Computed values

r²SCAN run on Co₄RuSi₅ (No. 83) (remark: doubtful: it includes the strain energy of another functional's geometry) finished: E_form = -0.34 eV per atom